| formula | case | theory | remark | core-level Mg 2p3/2 binding-energy shift (relative to the substrate's own line) [eV] | initial-state part of the Mg 2p3/2 shift (relative to the substrate's own line) [eV] | final-state (screening) part of the Mg 2p3/2 shift (relative to the substrate's own line) [eV] |
|---|---|---|---|---|---|---|
| bare, unpassivated (100) MgO | surface Mg atom (bonded to 4 O, and to 2 F of the adsorbate; level with the adsorbate-free surface's top heavy atom) beside the adsorbed product of the step WF6 → WF5* + F*, 0.71 nm⁻² coverage | r²SCAN ΔSCF on r²SCAN+rVV10 geometries | its lab check passed, but had no case like this; the product may have lower forms | 0.64 | 0.36 | 0.28 |